Ta2CrPt9 [P4/mmm]
functional: r2SCAN meta-GGA
elastic stiffness C11: 367 GPa
elastic stiffness C12: 202 GPa
elastic stiffness C13: 200 GPa
elastic stiffness C33: 355 GPa
elastic stiffness C44: 131 GPa
elastic stiffness C66: 138 GPa